Calculated properties

| formula | symmetry | system | method | remark | midgap formation energy [eV] |
|---|---|---|---|---|---|
| Cs2Ba3Cu2Sb2S10 | C2/m, #12 | Br_S center, 8j position, fractional coordinates 0.17, 0.26, 0.23, at the defect's most favourable allowed chemical potentials | r2SCAN+rVV10 with HSE06 band edges | further charges may be stable | 0.93 |
| Si2Se | Cmcm, #63 | P_Se center, defect formation energy minimized over growth conditions | r2SCAN+rVV10 with HSE06 band edges | - | 1.01 |
| beta-Zn2P2O7 | C2/m | Eu on Zn's site, in the growth that favours it most | r2SCAN with HSE06 band edges | - | 1.17 |
| BaCu6Ge2S8 | Pbcm, #57 | vanadium at the copper position, Wyck. 8e, frac. coords 0.05 0.0 0.63, defect's lowest-energy growth limit | r2SCAN with HSE06 band edges | further charges may be stable | 2.27 |
| Te3SeO8 | P-1, #2 | V_Se center, defect formation energy minimized over growth conditions | r2SCAN+rVV10 with HSE06 band edges | further charges may be stable; From another starting structure this defect rearranged the whole cell, so a lower form exists, its energies are upper limits, and its levels may be wrong | 2.63 |
| Ti2FePtSb2 | I-42d, #122 | V_Ti center, defect formation energy minimized over growth conditions | r2SCAN with HSE06 band edges | further charges may be stable | 1.08 |
| Zn2Si2AsP3 | C2, #5 | P_As center, defect formation energy minimized over growth conditions | r2SCAN with HSE06 band edges | - | -0.03 |
| CuScHfS4 | Imma | interstitial H, in the growth that favours it most | r2SCAN with HSE06 band edges | - | 1.27 |
| stannite Cu2ZnSiTe4 | - | Li_Zn center, defect formation energy minimized over growth conditions | r2SCAN+rVV10 with HSE06 band edges | - | -0.05 |
| AgBi2InS5 | Cmc21, #36 | F_S center, under growth conditions most conducive to the defect, on the 4a site at (0, 0.43, 0.93) | r2SCAN with HSE06 band edges | - | 0.56 |
| Y2ZnO4 | C2/m, #12 | Mg_Y center, 4i site at (0.11, 0, 0.45), under the growth conditions most favorable for the defect | r2SCAN with HSE06 band edges | - | 0.68 |
| TlAlGeS3 | P21/m, #11 | S_Al center, defect formation energy minimized over growth conditions | r2SCAN with HSE06 band edges | - | 2.67 |